Calculated properties

Calculations on Ag1 Al1 (space group R-3m) ((0001)-plane biaxial strain: +1.2%) with PBEsol yield a density of states within about 0.2 eV of the Fermi energy of 0.337 states/eV per atom, an average Fermi velocity of 10.09 10⁵ m/s, a total energy per atom referenced to zero strain of 2.277 meV/atom and a mean in-plane normal stress in the tension-positive convention of 2.011 GPa.